First-principles data

formula; space group; case; theory; remark; result
Br2ClY; C2/m, No. 12; -; r2SCAN+D3(BJ)-ATM+SOC; doubtful: it includes the strain energy of another functional's geometry; formation energy -2.5 eV/atom
AlCo6Ga5; Cmmm, No. 65; (010) face, 12.0 Å film; N12; -; work function 4.6 eV
HfPt2S3Se3; Cm; sheet, 1 layer; r2SCAN+rVV10; doubtful: it includes the strain energy of another functional's geometry; formation energy -0.8 eV/atom
Al7P2As5; I-4m2; -; hybrid DFT (HSE06); -; "calculated widest gap near the Fermi level 2.081 eV; calculated gap between filled and empty levels 2.081 eV"
La4SeS3O4; Cm; -; DFT (r2SCAN); doubtful; electron effective mass 0.54 m_e
Sr2Pd4Zn3Al; P-4m2; Tl substituting for Al, 1 in 4; MS-PBEl; doubtful: it includes the strain energy of another functional's geometry; substitution energy 0.9 eV
double perovskite AlNbO6Sr2; -; Cr_Nb, 1 in 4; LC-ωPBE; -; "net spin moment of the cell 1 μB; largest spin moment on one atom 1.314 μB"
SSeTlY; P63mc, No. 186; -; DFT-PBEsol; -; formation energy -1.4 eV/atom
Fe4GaZn; C2/m, No. 12; -; hybrid DFT (HSE06); -; magnetic moment 1.7 μB/atom
N3Nb2Ta; P-3m1, No. 164; P_N (site 4 of 4), 1 in 24; DFT (r2SCAN); -; substitution energy 3.9 eV
FePt2Ni6; C2/m; (001) surface, 14.4 Å film; DFT (r2SCAN); -; surface energy 2.3 J/m2
Cu2Sb3; R-3c, No. 167; (10-11) face, 11.2 Å film; DFT (r2SCAN); -; density of states within about 0.2 eV of the Fermi level 0.386 states/eV per atom